GeSb2STe3, nanosheet, bilayer, 180° twist, Te on top of Sb | LDA | calculated Eg 0.00 eV
SrGaSi (space group #51), periodic 1/1 multilayer | PBE | heat of formation -0.43 eV atom⁻¹
MgCdGe2As4 (space group #82), periodic 1/1 multilayer | revPBE (remark: doubtful: it includes the strain energy of another functional's geometry) | heat of formation -0.18 eV atom⁻¹
Zr2CN (space group #187) | PET-MAD-S 1.6 (machine-learned potential) | heat of formation -1.41 eV atom⁻¹
WSiGe (space group Pmmn), 2 + 2 superlattice | SevenNet-0 (machine-learned potential) | B0 176 GPa
PbSnSeTe (space group #123) | LDA | cell volume per atom 29.0 Å^3/atom
WSSe, sheet | PBE+D3(BJ) | unit-cell edge length a 3.222 angstrom | nearest-neighbor distance averaged over all atoms 2.456 angstrom | separation of the outermost nuclei along the surface normal 3.264 angstrom
CsRbSnCl6 (space group #216), periodic 1/1 multilayer | PBE | me* 0.61 m₀
Sr4TeSe3 (space group Pm-3m) | revTPSS | me* 0.37 m₀
NbMoN2 (space group #164) | PBEsol | heat of formation -1.12 eV atom⁻¹
CdZn3S2Te2 (space group P3m1) | r2SCAN | cell volume per atom 25.2 Å^3/atom
HfTi (space group #187), periodic 3/3 multilayer | PBEsol | ρ 9.806 g/cc | nearest-neighbor distance averaged over all atoms 2.904 angstrom | unit-cell edge length a 3.045 angstrom | c 14.32 angstrom | mean separation ⟨d⟩ between hafnium and its 12 closest neighbors 3.055 angstrom | mean separation ⟨d⟩ between titanium and its 12 closest neighbors 2.956 angstrom
FePtPdNi (space group #47) | PBE | heat of formation -0.14 eV atom⁻¹
In2AlGaSSe3 (space group #156), periodic 1/1 multilayer | r2SCAN+D3(BJ) | calculated Eg 1.07 eV
TiSnSe4 (space group #156) | SevenNet-l3i5+D3(BJ) (machine-learned potential) | cell volume per atom 23.6 Å^3/atom
Ta2NbN3 (space group #174) | SevenNet-0 (machine-learned potential) | B0 292 GPa
Cd4S2TeSe (space group #115), periodic 1/1 multilayer | Stillinger-Weber (force field) | second-order elastic constant C44 36.11 GPa
Pd2Fe2CoPtNi2 (space group Pmmm), 1 + 1 superlattice | r2SCAN | electronic density of states near the Fermi level (within about 0.4 eV) 0.579 states/eV per atom | spin polarization near the Fermi level -56.47 % | largest local spin magnetic moment μ_spin 3.535 μB
MnP-type palladium monosilicide (space group #62) | WC | electronic density of states near the Fermi level (within about 0.4 eV) 0.263 states/eV per atom
AgAuCu2Sn2 (space group P4/mmm), 2 + 2 superlattice | MACE-MPA-0 (machine-learned potential) | heat of formation -0.02 eV atom⁻¹
TaSTe, nanosheet | PBE+D3(BJ) (remark: doubtful) | work function φ 4.09 eV
InScSTe2, sheet | HSEsol (remark: doubtful) | EA 4.61 eV
SrNaHg2 (space group #225) | revPBE+D3(BJ) | calculated Eg 0.00 eV
InGa2PSb2 (space group #156) | PBE+D3 | heat of formation -0.19 eV atom⁻¹
tetragonal tungsten disilicide | PBE | B0 218 GPa; vs experiment: bulk modulus 222 GPa
Bi2SeTe2, nanosheet, double layer, interlayer rotation 180°, Te–Te eclipsed across the interface | LDA | EA 4.79 eV
tantalum(IV) sulfide, nanosheet, double layer, interlayer rotation 180°, S–S eclipsed across the interface | LDA | work function φ 5.34 eV
CdHgSeTe (space group #160) | PET-MAD-S 1.6 (machine-learned potential) | cell volume per atom 32.3 Å^3/atom
Cd2MgZnTe4 (space group #17), periodic 2/2 multilayer | PBEsol | cell volume per atom 32.3 Å^3/atom
VTe2, sheet, two layers, turned 180°, Te over a hollow | LDA | largest local spin magnetic moment μ_spin 0.716 μB
Sb2Se2Te, nanosheet | PBE+D3(BJ) | heat of formation -0.12 eV atom⁻¹
Ti4CoNiCu2 (space group P4mm), 1 + 1 superlattice | PBEsol | electronic density of states near the Fermi level (within about 0.4 eV) 0.980 states/eV per atom | spin polarization near the Fermi level -15.85 % | largest local spin magnetic moment μ_spin 0.931 μB